rev-vdW-DF2 predicts that In2KCs2I5 (space group C2/m, monoclinic) (remark: doubtful: it includes the strain energy of another functional's geometry) has an energy of mixing from Cs3In2I5 and K3In2I5 in the C2/m structure of 2.012 meV/atom.